DFT results

With GGA-PBEsol, we obtain for the band of the O-H stretch of hydrogen-bonded OH bonded to Si (one mode per cell) at the reacting site after the step Hf-O-H* + TiCl4 → Hf-O-TiCl3* + HCl (earlier: HfCl4 binds at O-H and loses Cl as HCl, then H2O replaces the grafted group's Cl with OH, releasing HCl (three times)) on α-cristobalite SiO2(101) with 4.9 single silanols per nm² (1.6 nm² cell) (remark: the product may have lower forms) an average bond length for the stretching mode of 0.992 angstrom.